crystal; system; theory; remark; energy relative to the bulk rutile (P42/mnm) phase and free NH3 and H2O at 0 K [meV per cation]; excess energy of the underlying bulk polymorph over bulk rutile (P42/mnm) [meV per cation]
6-cation-layer unsupported (112) slab of anatase TiO₂ (space group I41/amd); with 1 × (O replaced by NH) on each face per 29 Å² cell; one-shot HSE06 on r2SCAN+rVV10 orbitals and geometries; "not checked against measurements; these methods wrongly put other TiO2 phases below rutile"; 342.8; -90.5